{"formula": "monoclinic InGa2Al2As5", "sg": "Cm, #8", "case": "-1% biaxial strain parallel to (001)", "xc": "r²SCAN+D3(BJ)", "calculated smallest direct gap [eV]": 1.325}
{"formula": "tetragonal Cs2AgYI6", "sg": "P4/mmm, #123", "xc": "r2SCAN", "D_calc [g/cm³]": 4.452, "mean NN distance [angstrom]": 3.183, "lattice parameter a [angstrom]": 6.034, "c lattice constant [angstrom]": 12.54, "mean distance between the yttrium site and the 6 closest atoms [angstrom]": 3.000}
{"formula": "orthorhombic MgZn3O4", "sg": "Pmm2, #25", "xc": "PET-OMat-S+D3(BJ) (machine-learned potential)", "cell volume per atom [Å^3/atom]": 12.1}
{"formula": "L12 Cu3Al", "sg": "Pm-3m", "xc": "PBEsol", "average DOS within approximately ±0.2 eV of the Fermi level [states/eV per atom]": 0.292, "average Fermi velocity [10⁵ m/s]": 10.97, "G_Hill [GPa]": 51.96, "E_VRH [GPa]": 140.1, "elastic stiffness coefficient c11 [GPa]": 177.8, "elastic stiffness coefficient c12 [GPa]": 140.9, "experiment": "Cu3Al (bcc, Im-3m): Young's modulus 81.4 GPa (polycrystal, 873 K)"}
{"formula": "trigonal HgZnS2", "sg": "P3m1, #156", "xc": "rev-vdW-DF2", "frequency of the lowest Γ-point optical mode (negative values denote imaginary frequencies) [1/cm]": -26.57}
{"formula": "cubic double perovskite ScPb2SbO6", "case": "-1% biaxial strain parallel to (111)", "xc": "SevenNet-l3i5 (machine-learned potential)", "remark": "doubtful: the cells may differ in a second way, such as a distortion that only some of them made, so their differences needn't come from the stated change", "cell volume per atom [Å^3/atom]": 13.6}
{"formula": "rhombohedral Cu2NiWO6", "sg": "R3, #146", "xc": "PBEsol", "E_f [eV/atom]": -1.17}
{"formula": "monoclinic Sn2GePb", "sg": "Pm, #6", "xc": "PBE", "mean distance between the lead site and the 4 closest atoms [angstrom]": 2.894}
{"formula": "cubic elemental iron", "sg": "Im-3m, #229", "xc": "PBE", "magnetization M [Bohr magnetons per atom]": 2.04, "experiment": "saturation moment per atom 2.2 μB (bcc, 0 K)"}
{"formula": "InAl2BN4", "sg": "Cm", "case": "at 6 GPa", "xc": "mBJ", "calculated smallest direct gap [eV]": 2.999}
{"formula": "HfW2GeO8", "sg": "P4/mmm", "xc": "PBEsol", "cell volume per atom [Å^3/atom]": 10.1}
{"formula": "trigonal PbCdSSe", "sg": "P3m1, #156", "xc": "PET-OMat-S (machine-learned potential)", "elastic stiffness coefficient c11 [GPa]": 45.93, "elastic stiffness coefficient c12 [GPa]": 29.87, "elastic stiffness coefficient c13 [GPa]": 33.25, "elastic stiffness coefficient c33 [GPa]": 51.46, "elastic stiffness coefficient c44 [GPa]": -2.63}